With r2SCAN+D3(BJ), we obtain for AlAs3GaIn2P [Cm] (remark: doubtful: it includes the strain energy of another functional's geometry) a ΔE_mix vs. Cm In2GaAlAs4 and Cm In2GaAlP4 of 5.035 meV/atom.